PBE run on TiMoW2Fe8 (P3m1, trigonal) finished: calculated band gap = 0.00 eV
SCAN run on YScN2(100) slab (P4/nmm, tetragonal), 10.1 Å thick film finished: ionization energy = 3.09 eV
PBE run on TaNb3C4 (P-6m2, hexagonal), point defect V_Ta⁰, 32-atom cell, μ_i = μ_i(pure element) finished: defect formation energy = 4.58 eV
HSE06@PBE run on corundum-type indium oxide(0001) slab, 9.6 Å thick film finished: ionization energy = 7.55 eV; vs experimental value: In2O3 (Ia-3): ionisation energy 8.15 eV
HSE06@PBE run on Sr2PbO4-type cadmium stannate(010) slab, 14.9 Å thick film finished: electron affinity = 5.19 eV
PET-OMat-S (machine-learned potential) run on InAl4Sb5 (Cm, monoclinic), point defect Ti_Al (site 3 of 4), 1 out of 12 finished: substitution energy = 0.96 eV
LAK run on TaNbAs2 (Imm2, orthorhombic) finished: calculated band gap = 0.00 eV
PBE run on ZnNiCr4Se8 (F-43m, cubic) (remark: doubtful) finished: energy of formation = -0.51 eV/atom
AM05 run on indium monotelluride (InTe), (001)-oriented film, ~9 Å thick, outermost In replaced by Zn finished: density of states within about 0.2 eV of the Fermi level = 0.331 states/eV per atom
PBE run on MnP-type nickel germanide(010) slab, 7.0 Å thick film finished: surface energy = 1.43 J/m2
PBEsol run on GeBi2S2Te2, point defect As_S (6-fold site) in a sheet, 1 out of 8 (remark: doubtful: the moment doesn't fit the electron count, so bands are partly filled on this k-mesh) finished: net spin moment of the cell = 0.718 μB, largest spin moment on one atom = 0.039 μB
PBEsol run on SiGe3O8 (C2, monoclinic) finished: energy of formation = -1.99 eV/atom
WC run on scheelite lanthanum niobate, point defect V_La⁰, simulation box of 24 atoms finished: net spin moment of the cell = 3 μB, largest spin moment on one atom = 0.628 μB
PBE run on Na3Li3Bi2(11-20) slab (P-6m2, hexagonal), 13.0 Å thick film finished: ionization energy = 3.63 eV
PBEsol run on Si3Ge (P-4m2, tetragonal) finished: bulk modulus = 88 GPa
HSE06@PBE run on LaAgO2(11-20) slab (R-3m, rhombohedral), 5.8 Å thick film finished: calculated smallest direct gap = 3.641 eV
PBE+D3(BJ) run on Janus SnSSe (P3m1, trigonal), ultrathin sheet, N = 4 layers finished: mean distance to the nearest neighbour = 2.642 Å, height between the outermost atoms = 20.90 Å, mean spacing of the layers = 5.940 Å
HSE06@PBE run on CsAgCl2 (Cmcm), (001) surface, 8.7 Å film finished: calculated band gap = 4.20 eV; vs experimental value: CsAgCl2 (Cmcm): optical gap 4.38 eV (powder, indirect, microcrystals grown with NaCl additive (Na/Ag = 0.5), Tauc plot)
LDA run on alumina (Al2O3) (R3m, rhombohedral) (remark: doubtful: it includes the strain energy of another functional's geometry) finished: energy of formation = -3.37 eV/atom; vs experimental value: Al2O3 (rhombohedral, R-3c): formation enthalpy -1675.7 kJ/mol (298 K)
r2SCAN+D3(BJ) run on Ga4Te2SeS (Cm, monoclinic) finished: density = 4.997 g/cm³, mean distance to the nearest neighbour = 2.456 Å, lattice constant a = 16.60 Å, lattice constant b = 3.889 Å, lattice constant c = 6.662 Å, β of the conventional cell = 94.45 °
PBE run on zinc oxide (ZnO) (P42/mnm, tetragonal), (100) face, 11.1 Å thick film finished: ionization energy = 5.49 eV; vs experimental value: ZnO (P63mc): ionisation energy 7.82 eV (photoemission threshold)
PBEsol run on MnCo2Pd3Ni6 (Pm, monoclinic) finished: net moment = 1.01 μB/atom
MACE-MPA-0 (machine-learned potential) run on Al3InPAs2Sb (Pmm2, orthorhombic) finished: longitudinal speed of sound in a polycrystal = 5.117 km/s, transverse speed of sound in a polycrystal = 2.689 km/s, elastic Debye temperature = 304.3 K
PBE run on hcp Ni (P63/mmc), (10-10) surface, 4.3 Å film finished: mean distance to the nearest neighbour = 2.422 Å, distance between the film's outermost nuclei = 2.481 Å, shortest distance between two atoms = 2.422 Å
LDA run on 1T-chromium ditelluride, ultrathin sheet, N = 4 layers finished: density of states within about 0.2 eV of the Fermi level = 0.567 states/eV per atom, spin polarisation near the Fermi level = 51.64 %, largest spin moment on one atom = 2.872 μB
PBEsol+D3(BJ) run on Bi3SbSe2Te4 (Cm, monoclinic) finished: calculated smallest direct gap = 0.152 eV
LDA run on MoSiC2(11-20) slab (P63mc, hexagonal), 7.7 Å thick film finished: density of states within about 0.2 eV of the Fermi level = 0.525 states/eV per atom
PBE run on MnFe2Co2 (C2/m), (001) surface, 4.5 Å film finished: mean distance to the nearest neighbour = 2.372 Å, distance between the film's outermost nuclei = 3.371 Å, shortest distance between two atoms = 2.346 Å
PBE+U run on BaSrZrTiO6 (F-43m) finished: mean electron mass = 0.67 m_e
r²SCAN run on C14 Mg2Y (P63/mmc), (10-10) surface, 10.4 Å film finished: work function = 3.42 eV
PBE run on tetragonal CsO2 (I4/mmm), (001) surface, 17.9 Å film finished: surface energy = 0.12 J/m2
PBE+D3(BJ) run on ZrSnSe4 (P2/m, monoclinic), ultrathin sheet, 1L finished: cleavage energy = 0.39 J/m2